- YTi2Co2 (I4/mmm, #139): r2SCAN meta-GGA bulk modulus B 129 GPa
- PtSi (P4/nmm, #129): r2SCAN meta-GGA bulk modulus B 196 GPa
- BaPdO(AsO4) (C2/c, #15): r2SCAN meta-GGA bulk modulus B 67 GPa
- C12H15NO (P21, #4): r2SCAN+rVV10 bulk modulus B 12 GPa